Calculations on the neutral sulfur vacancy in CsCu3S2 (space group P-3m1) (36-atom cell) with LC-ωPBE yield a calculated widest band gap in the vicinity of the Fermi level of 7.146 eV and a calculated energy gap between occupied and unoccupied states of 7.146 eV.
Calculations on neutral interstitial hydrogen in Zn2PBr (space group I-42d) (32-atom cell) with DD-PBE0 yield a calculated widest band gap in the vicinity of the Fermi level of 1.298 eV, a calculated energy gap between occupied and unoccupied states of 1.066 eV, a net spin magnetic moment per cell of 1 Bohr magnetons and a largest atomic spin magnetic moment of 0.224 Bohr magnetons.
With optB88-vdW, we obtain for Ge substituting for Si in BaAg2SiSTe3 (space group Cm) (1 in 4) a calculated widest band gap in the vicinity of the Fermi level of 0.526 eV and a calculated energy gap between occupied and unoccupied states of 0.526 eV.
Calculations on chromium replacing tin in orthorhombic cadmium stannate (1 in 4) with HSE06 hybrid DFT yield a calculated widest band gap in the vicinity of the Fermi level of 2.053 eV, a calculated energy gap between occupied and unoccupied states of 2.053 eV, a net spin magnetic moment per cell of 2 Bohr magnetons and a largest atomic spin magnetic moment of 1.835 Bohr magnetons.